First-principles data

KFe$_{2}$S$_{3}$ [#63] by r2SCAN → root-mean-square displacement of K along one axis at 0 K 0.078 Å, root-mean-square displacement of Fe along one axis at 0 K 0.048 Å, root-mean-square displacement of S along one axis at 0 K 0.060 Å
åkermanite-type Sr$_{2}$CoSi$_{2}$O$_{7}$ by r2SCAN+U → root-mean-square displacement of Sr along one axis at 0 K 0.042 Å, root-mean-square displacement of Co along one axis at 0 K 0.042 Å, root-mean-square displacement of Si along one axis at 0 K 0.042 Å, root-mean-square displacement of O along one axis at 0 K 0.060 Å
tetragonal MoO$_{2}$ by r2SCAN+U → root-mean-square displacement of Mo along one axis at 0 K 0.030 Å, root-mean-square displacement of O along one axis at 0 K 0.053 Å
PrCuIn [#189] by r2SCAN → root-mean-square displacement of Pr along one axis at 0 K 0.038 Å, root-mean-square displacement of Cu along one axis at 0 K 0.050 Å, root-mean-square displacement of In along one axis at 0 K 0.040 Å
Na3LiZnTeO6 [C2] by r2SCAN → root-mean-square displacement of Na along one axis at 0 K 0.061 Å, root-mean-square displacement of Li along one axis at 0 K 0.089 Å, root-mean-square displacement of Zn along one axis at 0 K 0.042 Å, root-mean-square displacement of Te along one axis at 0 K 0.029 Å, root-mean-square displacement of O along one axis at 0 K 0.055 Å
YZn$_{12}$ [#139] by r2SCAN → root-mean-square displacement of Y along one axis at 0 K 0.038 Å, root-mean-square displacement of Zn along one axis at 0 K 0.048 Å
L10 TiGa [#123] by r2SCAN → root-mean-square displacement of Ti along one axis at 0 K 0.042 Å, root-mean-square displacement of Ga along one axis at 0 K 0.040 Å
In$_{2}$VO$_{5}$ [#33] by r2SCAN+U → root-mean-square displacement of In along one axis at 0 K 0.034 Å, root-mean-square displacement of V along one axis at 0 K 0.037 Å, root-mean-square displacement of O along one axis at 0 K 0.055 Å
γ2-Mn$_{5}$Al$_{8}$ by r2SCAN → root-mean-square displacement of Mn along one axis at 0 K 0.042 Å, root-mean-square displacement of Al along one axis at 0 K 0.054 Å
La2ScGaO6 [P21/c] by r2SCAN → root-mean-square displacement of La along one axis at 0 K 0.034 Å, root-mean-square displacement of Sc along one axis at 0 K 0.038 Å, root-mean-square displacement of Ga along one axis at 0 K 0.035 Å, root-mean-square displacement of O along one axis at 0 K 0.057 Å
sulvanite-type Cu3TaSe4 [P-43m] by r2SCAN → root-mean-square displacement of Cu along one axis at 0 K 0.050 Å, root-mean-square displacement of Ta along one axis at 0 K 0.030 Å, root-mean-square displacement of Se along one axis at 0 K 0.042 Å
HoCr$_{6}$Ge$_{6}$ [#38] by r2SCAN → root-mean-square displacement of Ho along one axis at 0 K 0.033 Å, root-mean-square displacement of Cr along one axis at 0 K 0.042 Å, root-mean-square displacement of Ge along one axis at 0 K 0.041 Å
C$_{9}$H$_{7}$NO$_{4}$Zn [#15] by r2SCAN+rVV10 → root-mean-square displacement of N along one axis at 0 K 0.054 Å, root-mean-square displacement of H along one axis at 0 K 0.147 Å, root-mean-square displacement of Zn along one axis at 0 K 0.046 Å, root-mean-square displacement of C along one axis at 0 K 0.059 Å, root-mean-square displacement of O along one axis at 0 K 0.064 Å
Cs$_{2}$VF$_{4}$ [#139] by r2SCAN+U → root-mean-square displacement of Cs along one axis at 0 K 0.044 Å, root-mean-square displacement of V along one axis at 0 K 0.042 Å, root-mean-square displacement of F along one axis at 0 K 0.068 Å
BiPtAlO$_{6}$ [#163] by r2SCAN → root-mean-square displacement of Bi along one axis at 0 K 0.026 Å, root-mean-square displacement of Pt along one axis at 0 K 0.024 Å, root-mean-square displacement of Al along one axis at 0 K 0.043 Å, root-mean-square displacement of O along one axis at 0 K 0.053 Å
Mg3(BO3)2 [Pnnm] by r2SCAN → root-mean-square displacement of Mg along one axis at 0 K 0.050 Å, root-mean-square displacement of B along one axis at 0 K 0.051 Å, root-mean-square displacement of O along one axis at 0 K 0.052 Å
Au$_{3}$SnP$_{7}$ [#11] by r2SCAN → root-mean-square displacement of Au along one axis at 0 K 0.036 Å, root-mean-square displacement of Sn along one axis at 0 K 0.037 Å, root-mean-square displacement of P along one axis at 0 K 0.046 Å
Ca$_{2}$OsO$_{6}$ [#136] by r2SCAN → root-mean-square displacement of Ca along one axis at 0 K 0.049 Å, root-mean-square displacement of Os along one axis at 0 K 0.028 Å, root-mean-square displacement of O along one axis at 0 K 0.061 Å
NiTe [#166] by r2SCAN+rVV10 → root-mean-square displacement of Ni along one axis at 0 K 0.045 Å, root-mean-square displacement of Te along one axis at 0 K 0.038 Å
NH$_{4}$Be$_{2}$(BO$_{3}$)F$_{2}$ [#146] by r2SCAN+rVV10 → root-mean-square displacement of N along one axis at 0 K 0.074 Å, root-mean-square displacement of H along one axis at 0 K 0.158 Å, root-mean-square displacement of Be along one axis at 0 K 0.060 Å, root-mean-square displacement of B along one axis at 0 K 0.053 Å, root-mean-square displacement of O along one axis at 0 K 0.057 Å, root-mean-square displacement of F along one axis at 0 K 0.069 Å
hawleyite (CdS) by r2SCAN → root-mean-square displacement of Cd along one axis at 0 K 0.047 Å, root-mean-square displacement of S along one axis at 0 K 0.053 Å
Co$_{10}$Ge$_{3}$O$_{16}$ [#166] by r2SCAN+U → root-mean-square displacement of Co along one axis at 0 K 0.040 Å, root-mean-square displacement of Ge along one axis at 0 K 0.033 Å, root-mean-square displacement of O along one axis at 0 K 0.053 Å
CdI2-type HfS$_{2}$ by r2SCAN+rVV10 → root-mean-square displacement of Hf along one axis at 0 K 0.034 Å, root-mean-square displacement of S along one axis at 0 K 0.048 Å
AgCuCdSiTe$_{4}$ [#82] by r2SCAN+rVV10 → root-mean-square displacement of Ag along one axis at 0 K 0.052 Å, root-mean-square displacement of Cu along one axis at 0 K 0.054 Å, root-mean-square displacement of Cd along one axis at 0 K 0.049 Å, root-mean-square displacement of Si along one axis at 0 K 0.051 Å, root-mean-square displacement of Te along one axis at 0 K 0.041 Å
Mg(OH)F [Pnma] by r2SCAN → root-mean-square displacement of Mg along one axis at 0 K 0.051 Å, root-mean-square displacement of O along one axis at 0 K 0.057 Å, root-mean-square displacement of H along one axis at 0 K 0.141 Å, root-mean-square displacement of F along one axis at 0 K 0.060 Å
SrCaZnSbAs [#36] by r2SCAN+rVV10 → root-mean-square displacement of Sr along one axis at 0 K 0.046 Å, root-mean-square displacement of Ca along one axis at 0 K 0.052 Å, root-mean-square displacement of Zn along one axis at 0 K 0.049 Å, root-mean-square displacement of Sb along one axis at 0 K 0.038 Å, root-mean-square displacement of As along one axis at 0 K 0.044 Å
pseudo-hollandite RbCr$_{5}$Se$_{8}$ by r2SCAN → root-mean-square displacement of Rb along one axis at 0 K 0.062 Å, root-mean-square displacement of Cr along one axis at 0 K 0.043 Å, root-mean-square displacement of Se along one axis at 0 K 0.041 Å
Mg3Se2S [Immm] by r2SCAN → root-mean-square displacement of Mg along one axis at 0 K 0.061 Å, root-mean-square displacement of Se along one axis at 0 K 0.042 Å, root-mean-square displacement of S along one axis at 0 K 0.052 Å
tetragonal LaOCl [#129] by r2SCAN → root-mean-square displacement of La along one axis at 0 K 0.033 Å, root-mean-square displacement of O along one axis at 0 K 0.057 Å, root-mean-square displacement of Cl along one axis at 0 K 0.058 Å
ordered Cd$_{0.25}$Zn$_{0.75}$O [#31] by r2SCAN → root-mean-square displacement of Cd along one axis at 0 K 0.041 Å, root-mean-square displacement of Zn along one axis at 0 K 0.043 Å, root-mean-square displacement of O along one axis at 0 K 0.055 Å
YNiSn [#62] by r2SCAN → root-mean-square displacement of Y along one axis at 0 K 0.040 Å, root-mean-square displacement of Ni along one axis at 0 K 0.047 Å, root-mean-square displacement of Sn along one axis at 0 K 0.036 Å
WO$_{2}$F$_{2}$ [#63] by r2SCAN+rVV10 → root-mean-square displacement of W along one axis at 0 K 0.028 Å, root-mean-square displacement of O along one axis at 0 K 0.059 Å, root-mean-square displacement of F along one axis at 0 K 0.062 Å